Calculated properties

r²SCAN + spin-orbit coupling predicts that chromium tantalate (CrTaO4) (P2/c, monoclinic) has an anisotropy constant K of 0.067 MJ/m³ and a magnetic anisotropy ΔE of 0.027 meV per magnetic atom.
r²SCAN + spin-orbit coupling predicts that Ti3VTe8 (R-3m, rhombohedral) has an anisotropy constant K of -0.79 MJ/m³ and a magnetic anisotropy ΔE of -1.7 meV per magnetic atom.
r²SCAN + spin-orbit coupling gives MoMnGaC (P63mc, hexagonal) an anisotropy constant K of -0.61 MJ/m³ and a magnetic anisotropy ΔE of -0.19 meV per magnetic atom.
r²SCAN + spin-orbit coupling gives Hf3Zr3MnTe2 (P-62m, hexagonal) an anisotropy constant K of -1.91 MJ/m³ and a magnetic anisotropy ΔE of -2.3 meV per magnetic atom.
r²SCAN + spin-orbit coupling predicts that SrCoZnGe2 (I-4m2, tetragonal) has an anisotropy constant K of 0.23 MJ/m³ and a magnetic anisotropy ΔE of 0.14 meV per magnetic atom.
r²SCAN + spin-orbit coupling gives Co5Ga4Al (P4/mmm) an anisotropy constant K of -0.054 MJ/m³ and a magnetic anisotropy ΔE of -0.0079 meV per magnetic atom.
r²SCAN + spin-orbit coupling gives FeSb2 (I4/mcm) an anisotropy constant K of -1.28 MJ/m³ and a magnetic anisotropy ΔE of -0.49 meV per magnetic atom.
r²SCAN + spin-orbit coupling gives Y2Co5Zn5 (Pmmm, orthorhombic) an anisotropy constant K of 0.11 MJ/m³, a magnetic anisotropy ΔE of 0.026 meV per magnetic atom, an anisotropy field Ba of 0.66 T, a hardness parameter κ of 0.87 and a theoretical (BH)_max of 38 kJ/m³.